1. wurtzite ZnO [P63mc], nearest-neighbor v_Zn–v_O pair, spin state with total moment 1 μB for defect charge +1 and 0 μB for defect charge 0: HISS (remark: such values missed their lab check) ΔE_rel at q = +1, initial geometry q = 0 0.92 eV, dimensionless Huang–Rhys coupling constant S for the defect relaxing in charge state +1 from its charge 0 geometry 30, effective harmonic phonon energy of the q = +1 potential energy curve in the +1/0 configuration coordinate diagram 27 meV, ΔE_rel at q = 0, initial geometry q = +1 1.09 eV, dimensionless Huang–Rhys coupling constant S for the defect relaxing in charge state 0 from its charge +1 geometry 30, effective harmonic phonon energy of the q = 0 potential energy curve in the +1/0 configuration coordinate diagram 32 meV
2. wet-chemical oxidation of the Si-Si bond in the SiGe model cluster SiF3-Si(GeH3)3 by aqueous HO2⁻, 3 further explicit waters, etchant at 1 mol/L, a second alternative to the lowest path found, multistep oxidation: ωB97M-V/SMD//B3LYP-D4 (remark: this method missed its lab check; rough, as a constrained structure stands in for a saddle) Δ‡G at 25 °C (greatest increase from the reactants or any preceding local minimum) 82.6 kJ mol⁻¹
3. Ge(100)-2×1 with the dangling bond of every dimer atom saturated by one H, etch step (*Ge)2(*GeH)GeCl + HF(g) → (*Ge)2GeClF + *GeH2 (HF breaking the Ge-Ge dimer bond), periodic slab with a lateral area of 1.28 nm²: HSE06-D3(BJ)//r2SCAN+rVV10 (remark: not checked against measurements) reactant adsorption energy (negative if bound) -0.32 eV, product energy minus the sum of the isolated reactant energies -0.30 eV
4. InGaZnO4 with an amorphous structure, In atom (with a share of the trapped electrons; neighbours O at 2.14, 2.18 and 2.33 Å; nearest metal Zn at 2.70 Å; 1.86 Å from the defect) at an O vacancy holding one H (charge -1; as H on metal; the missing O was bonded to 1 In, 1 Ga and 1 Zn; nearest metals Zn at 1.7 Å, In at 1.9 Å, Ga at 2.3 Å, Ga at 2.6 Å and Ga at 3.1 Å): r2SCAN (remark: a learned potential made the glass; it may ionize in a larger cell; metals trap two of the electrons, and in HSE06 such forms are almost never as stable as charge +1) number of s electrons gained within the atom's sphere on introducing the defect 0.20
5. the reaction cyclo[CH(O)CHCH2CH2CHCH]* + O* → cyclo[CH(O)CHCHCH2CHCH]* + OH* on Ir(100): RPBE//rev-vdW-DF2 (remark: not checked against measurements) reaction energy with each species adsorbed separately -0.49 eV
6. α-quartz SiO2 [P3221], Hf on Si's site next to interstitial H, in its lowest form at each charge: HSE06 (remark: not checked against measurements) change in defect formation energy at -1.5% volumetric strain under hydrostatic deformation, charge state -1, Fermi level at the VBM 91 meV, change in defect formation energy at +1.5% volumetric strain under hydrostatic deformation, charge state -1, Fermi level at the VBM -86 meV, strain-induced shift in formation energy under -2% in-plane biaxial strain on (001), q = -1, EF = E_VBM 200 meV, strain-induced shift in formation energy under +2% in-plane biaxial strain on (001), q = -1, EF = E_VBM -168 meV, change in defect formation energy at -1% strain under uniaxial stress along [100] for charge state -1, most favorable orientation, Fermi level at the VBM 11 meV, change in defect formation energy at +1% strain under uniaxial stress along [100] for charge state -1, most favorable orientation, Fermi level at the VBM -83 meV
7. the aqueous cleavage of the Ga-N bond of Ga(NH2)2(NH3)-NHGa(NH2)2(NH3) (a cluster model of GaN) by HF2⁻, 3 further explicit waters, etchant at 1 mol/L, a path on which the metal first binds the new group: ωB97M-V/C-PCM//B3LYP-D4 (remark: this method missed its lab check; the change with temperature is unreliable; the metal has fewer neighbors than in many solids, so may react far more easily than its film; the metal may hold too few waters; ωB97M-V's barriers on metals are below measured ones; forms with a further bridge, which can be much lower, were left out) decadic logarithm of the Eyring–Polanyi rate per bond in s⁻¹ at 80 °C with etchant at 1 mol dm⁻³ 5.2
8. (Ba, W) co-doped monoclinic HfO2 (P21/c) with 3.12% Ba and 3.12% W on the cation sites, no applied stress, one SQS realization with cell contents Hf30BaWO64: r2SCAN+rVV10 effective coordination number of Ba 6.6, mean bond distance of Ba to its bonded neighbours 2.469 Å, effective coordination number of Hf 6.7, mean bond distance of Hf to its bonded neighbours 2.127 Å, effective coordination number of W 6.3, mean bond distance of W to its bonded neighbours 1.975 Å
9. borophosphosilicate glass with three B and two P to 14 Si (modelled as Si28B6P4O75), reaction Si-O + HBr → Si-Br + H-O of one molecule with one Si-O bond, at one 1.62 Å bond picked for a low transition state, with the attacked Si bonded to 4 O, and the leaving O to 2 Si at an angle of 137° to the bond: rev-vdW-DF2 on r2SCAN+rVV10 geometries (remark: not checked against measurements; the glass is a bond-switching model) pre-reaction complex (PRC) formation energy from the free gas molecule and the empty glass host -0.38 eV
10. single Hf adatom on the Mo(100) surface: transition-state theory on PBEsol (remark: the same calculation in r2SCAN+rVV10 missed its lab check on barriers; probably depends on the cell's size; the prefactor is assumed, and may be tenfold off) adatom-surface atom exchange rate per path at 25 °C 1.8e-14 s⁻¹, adatom-surface atom exchange rate per path at 100 °C 3.1e-09 s⁻¹, adatom-surface atom exchange rate per path at 250 °C 0.0030 s⁻¹, adatom-surface atom exchange rate per path at 400 °C 6.2 s⁻¹
11. 4H-SiC, W_C, 4H, hexagonal C site, q=+3, 1 unpaired e⁻, W in a vacancy–interstitial-like position, 1·10²⁰ defects per cm³, free-carrier scattering neglected: HSE06 (partly with r2SCAN force constants) + T-matrix and Boltzmann transport (remark: the same calculation in r2SCAN missed its lab check on dopants that give free carriers; the defect's scattering is probably a little low; leaves out scattering by the defect's spin or reorientation; from a small supercell, whose images affect the defect strongly) average rate of phonon scattering by defects at 2 THz from bond-stiffness changes alone 0.77 ns⁻¹, average rate of phonon scattering by defects at 3 THz from bond-stiffness changes alone 6.6 ns⁻¹, average rate of phonon scattering by defects at 4 THz from bond-stiffness changes alone 110 ns⁻¹, average rate of phonon scattering by defects at 6 THz from bond-stiffness changes alone 71 ns⁻¹, average rate of phonon scattering by defects at 8 THz from bond-stiffness changes alone 200 ns⁻¹, average rate of phonon scattering by defects at 12 THz from bond-stiffness changes alone 220 ns⁻¹
12. excess Ir atom in non-crystalline Sc2O3, charge state -1, EF at midgap, averaged over the lowest-energy site of each cell: r2SCAN (remark: not checked against measurements; a learned potential made the glass) incorporation energy with respect to bulk Ir 3.90 eV, formation energy with μ_Ir set to the energy of an isolated Ir atom -3.20 eV
13. Hf replacing Al near the interface of an amorphous HfO2 layer on amorphous Al2O3, 1.1 Å into the amorphous Al2O3 from interface 1, at a site bonded to 5 O, Fermi level at the VBM of amorphous HfO2, against hcp Hf and fcc Al: HSE06 (remark: one site in one model; a hybrid's energy for a metal is a doubtful reference; not checked against measurements) ΔHf (q = +1) -4.43 eV, ΔHf (q = 0) 0.76 eV
14. *CH3CH2I → *C2H5 + *I on Rh(111) predosed with fluorine to 9.9 atoms nm⁻², simulation cell of 1.01 nm² in the surface plane: optB88-vdW//rev-vdW-DF2 (remark: not checked against measurements) reaction energy with each species adsorbed separately -0.45 eV
15. rutile TiO2 with 2 Ti replaced by W, plus 1 Ti vacancy, per 16 formula units, lowest-energy supercell configuration found, free of stress, orthorhombic Fmm2, undistorted rutile cell axes a ≤ b, single domain at 0 K, clamped cell: PBEsol (remark: the same calculation in r2SCAN+rVV10 missed its lab check; functionals disagree on whether it's polar; seems to include a switch that may be irreversible; the cell is polar, so this may be a frozen ferroelectric's response; undoped rutile TiO2 comes out much too soft) εr along c between E = −1 and +1 MV/cm 268, ΔPc at 1 MV/cm (E ∥ c, stiffer sense) 15.42 μC/cm2, stored energy density at 1 MV/cm along c (stiffer field polarity) 5.98 J/cm³, P_ind (1 MV/cm, c axis, softer polarity) 31.83 μC/cm2, stored energy density at 1 MV/cm along c (softer field polarity) 6.08 J/cm³
16. amorphous In-Ga-Zn oxide (In:Ga:Zn = 3:2:1), O atom (bonded to 3 In and 1 Zn; 3.37 Å from the defect) at an O vacancy holding one H (charge +1; as H on metal; the missing O was bonded to 1 In, 1 Ga and 2 Zn; nearest metals Ga at 1.9 Å, Zn at 2.3 Å, In at 2.5 Å, Zn at 2.6 Å and Ga at 3.2 Å): r2SCAN (remark: not checked against measurements; a learned potential made the glass; includes a lasting rearrangement of the glass; without the cell's charged background, about 0.2 eV higher per unit of positive charge; with the core hole its sign may differ) O 1s binding energy shift in the initial-state approximation, relative to the O mean in the pristine film -0.14 eV, initial-state O 1s core-level shift (CLS) from the same atom's binding energy in the pristine structure 0.15 eV
17. diamond cubic Si [Fd-3m], As on Si's site next to Pt on Si's site, net spin 0 μB at charge +1 and 1 μB at charge 0: r2SCAN (remark: such values missed their lab check) FWHM at 0 K of the luminescence from electron capture by a centre of charge +1 0.06 eV, PL band width W(0 K) for hole capture by the 0 state 0.11 eV
18. ordered Hf0.5Zr0.5O2 [Pc], F_O, 1Hf+2Zr-coordinated O site (mean 2.11 Å), net spin polarization 1 μB in the 0 charge state and 0 μB in the -1 charge state: DD-r2SCAN (remark: a lower electronic state was found; such values missed their lab check) ΔE_rel at q = 0, initial geometry q = -1 1.38 eV, dimensionless Huang–Rhys coupling constant S for the defect relaxing in charge state 0 from its charge -1 geometry 49, effective harmonic phonon energy of the q = 0 potential energy curve in the 0/-1 configuration coordinate diagram 24 meV, ΔE_rel at q = -1, initial geometry q = 0 0.87 eV, dimensionless Huang–Rhys coupling constant S for the defect relaxing in charge state -1 from its charge 0 geometry 26, effective harmonic phonon energy of the q = -1 potential energy curve in the 0/-1 configuration coordinate diagram 26 meV
19. rearranged form of fluorinated β-Ga2O3(010), with terminal F and bridging F, recoil ejection of O from the surface, one trajectory with 9.664 eV imparted along the outward normal to O lying 1.75 Å below the uppermost atom and held to the surface by 3 O-Ga bonds, 1.37 nm² surface cell at 0 K: r2SCAN molecular dynamics force on oxygen directed back towards the surface at 5.08 fs 3.34 eV/Å, force on oxygen directed back towards the surface at 10.68 fs 5.36 eV/Å, force on oxygen directed back towards the surface at 16.34 fs 5.75 eV/Å, force on oxygen directed back towards the surface at 25.75 fs 1.95 eV/Å, force on oxygen directed back towards the surface at 38.05 fs 1.25 eV/Å, force on oxygen directed back towards the surface at 53.85 fs 0.58 eV/Å
20. 4H polytype of SiC (P6₃mc) with oxygen substituted for 2.78% of its silicon atoms (1.3×10²¹ dopants per cm³), ordered neutral dopants, h site next to 4 C, undoped-host r2SCAN lattice, site symmetry Cs, no SOC: r2SCAN (remark: not checked against measurements; another form is close in energy, and other methods may prefer it; other states lie between the host-like edges) calculated shift in bandgap energy from the undoped to the doped crystal (host-like band edges) 0.115 eV
21. HfO2, recoiling Hf atom, m-phase (baddeleyite), a < b < c, β = 99°, 7 oxygen neighbours, supercell of 192 atoms at 0 K, launched along [-0.66 0.46 -1], 10° from pointing at a bonded neighbour, closest approach of the path line 0.4 Å to the O atom 2.2 Å ahead, single 61.6 eV recoil event: r2SCAN (remark: not checked against measurements) trajectory maximum of E_pot − E_pot(perfect crystal) 45.08 eV
22. rutile SnO2, Bi_Sn, charge 0, spin 1/2, about D2h symmetry, nucleus: Sn with 6 O at 2.06 to 2.07 Å, 4.75 Å from the atom with the most spin, mean of 4 alike: PBEsol on HSE06 geometries (remark: the isotropic part lacks core polarization) ¹¹⁹Sn isotropic hyperfine parameter -101 MHz, A_dip(¹¹⁹Sn) (A∥ = A_iso + 2A_dip) -0.08 MHz
23. (11-20) surface of α-AlF3, reaction Al(C2H5)* + F* + Zn(C2H5)2(g) → Al(C2H5)2* + ZnF(C2H5)(g) at a top Al atom (originally bonded to 5 F), lateral cell area of 1.39 nm²: ωB97M-V//r2SCAN+rVV10 (remark: not checked against measurements; a state may be metastable) reaction energy of the ligand's uptake 2.08 eV
24. In-Ga-Zn oxide (amorphous, 2:1:3 metal atomic ratio), Zn atom (bonded to 4 O; 3.72 Å from the defect) (the higher in coupling of 2 such) at an O vacancy (charge +2; the missing O was bonded to 2 In and 2 Zn; nearest metals In at 2.3 Å, In at 2.6 Å, Zn at 2.7 Å, Zn at 3.0 Å and Zn at 3.1 Å): HSE06 on r2SCAN geometries (remark: such values missed their lab check; a learned potential made the glass) ⁶⁷Zn quadrupole coupling C_Q (eQV_zz/h) 28.8 MHz
25. SiCl3CH3* → SiCl2CH3* + Cl* on Si/Ti-terminated Ti5Si3(0001): rev-vdW-DF2 (remark: this method missed its lab check; the program warned about an electronic state; no saddle was found on the path) maximum energy along the proposed reaction path, relative to the adsorbed reactant 0.00 eV, energy of the highest point on the proposed path relative to the gas-phase reactant -1.04 eV
26. ordered Ga0.25Al0.75P [P-43m], Mo_i, ordered alloy: HSE06 (remark: a lower state may be missing; this method missed its lab check on levels) E_ZPL (hole capture, initial charge 0) 1.15 eV, structural relaxation energy after a defect of charge 0 captures a hole 0.16 eV, average phonon energy for hole capture in charge state 0 45 meV, lower-bound Huang-Rhys factor for capture of a hole by the defect with charge 0 3.5, ΔEb (classical, nonradiative hole capture, q = 0) 1.57 eV, vertical emission energy for radiative hole capture by the 0 state 1.00 eV
27. Hf [P63/mmc], B interstitial migration, at the highest-energy saddle point for 3D diffusion, B coordinated by 6 Hf: r2SCAN (remark: rough, from a coarse k-mesh) relaxation volume ΔV_rel 9.9 Å^3
28. Ni2Al3 [P-3m1], interstitial I, I takes a site of Al and pushes that atom out, under 1 bar of I2, if no compound forms: r2SCAN (remark: not checked against measurements; the lowest interstitial has a host atom off its site, which may take a high barrier to reach; in the undisturbed crystal it would dissolve less, bind to vacancies much more strongly and perhaps move faster) log10 of the equilibrium concentration of dissolved I in atoms per host atom at 100 °C -64.8, log10 of the equilibrium concentration of dissolved I in atoms per host atom at 400 °C -37.9, log10 of the equilibrium concentration of dissolved I in atoms per host atom at 800 °C -25.3
29. wurtzite GaN, nearest-neighbor Zn_Ga–Li_Ga pair, lowest-energy configuration for each charge state: HSE06 (remark: the pair may not be bound; not checked against measurements) thermodynamic transition level ε(-2/-3) relative to the valence band maximum at a hydrostatic volumetric strain of -1.5% 2.052 eV, thermodynamic transition level ε(-2/-3) relative to the valence band maximum at a hydrostatic volumetric strain of +1.5% 2.029 eV, ε(-2/-3) − E_VBM at -2% biaxial (001) strain 2.016 eV, ε(-2/-3) − E_VBM at +2% biaxial (001) strain 1.927 eV, (-2/-3) charge transition level above the VBM at -1% strain under uniaxial stress along [100], most favorable defect orientation 2.003 eV, (-2/-3) charge transition level above the VBM at +1% strain under uniaxial stress along [100], most favorable defect orientation 2.016 eV
30. indium zinc oxide (amorphous, 5 In per 1 Zn), O atom (bonded to 4 In; 3.31 Å from the defect) at an O vacancy holding two H (charge +2; as one H on metal and a hydroxyl; the missing O was bonded to 3 In; nearest metals In at 2.0 Å, In at 2.1 Å, In at 2.3 Å, Zn at 3.4 Å and In at 3.6 Å): HSE06 on r2SCAN geometries (remark: such values missed their lab check; a learned potential made the glass) NQCC C_Q for ¹⁷O 3.06 MHz
31. second transition state in the aqueous cleavage of the Si-C bond of SiH-CH2 at a corner of the cage Si4(CH2)6, whose other corners bear H (a cluster model of SiC) by OH⁻, 3 further explicit waters, etchant at 1 mol/L, direct path with no adduct; at this point: H transfer: ωB97M-V/SMD//B3LYP-D4 IAO atomic charge at the Si centre 1.41 e, intrinsic atomic orbital (IAO) charge of the departing carbon -1.18 e
32. reconstructed F-terminated a-Al2O3 surface, recoil ejection of F from the surface, one trajectory with 9.44 eV imparted along the outward normal to F lying 1.58 Å below the uppermost atom and held to the surface by 2 F-Al bonds, 1.11 nm² surface cell at 0 K: r2SCAN molecular dynamics (remark: a learned potential made the glass) force on fluorine directed back towards the surface at 60.2 fs 0.45 eV/Å